Calculated properties

Formula, System, Functional, Remark, Result
GeO2 in the amorphous state, "one NH3 molecule, at one cell's bottleneck, in a ring of 11 Ge and 11 O atoms, centred 1.67 Å from the nearest atom of the undisturbed glass, closest contact H to O 2.16 Å", r2SCAN+rVV10, not checked against measurements; a learned potential made the glass; a lower path may be missing, "overall permeation barrier along the optimal minimum-energy path (MEP) through the glass, referenced to the isolated gas species -0.09 eV; diffusion activation energy ED (maximum along the most favourable pathway through the glass, measured from the most stable site) 1.27 eV; ΔZPE (permeation barrier) 0.09 eV"
MgAl2O4 in the amorphous state, "one N2 molecule, at one cell's bottleneck, in a ring of 3 Al, 3 Mg and 6 O atoms, centred 1.55 Å from the nearest atom of the undisturbed glass, closest contact N to Mg 2.11 Å", PBE0-D3(BJ) on r2SCAN+rVV10 geometries, not checked against measurements; a learned potential made the glass; bonds of the glass change; a lower path may be missing, "overall permeation barrier along the optimal minimum-energy path (MEP) through the glass, referenced to the isolated gas species 3.92 eV; diffusion activation energy ED (maximum along the most favourable pathway through the glass, measured from the most stable site) 2.90 eV"
GeS2 in the amorphous state, "one Kr atom, at one supercell's bottleneck, with a closest Kr–S contact of 3.29 Å and its centre 1.85 Å from the nearest atom of the empty host", rev-vdW-DF2 on r2SCAN+rVV10 geometries, not checked against measurements; a learned potential made the glass, "overall permeation barrier along the optimal minimum-energy path (MEP) through the glass, referenced to the isolated gas species 0.66 eV; diffusion activation energy ED (maximum along the most favourable pathway through the glass, measured from the most stable site) 0.70 eV"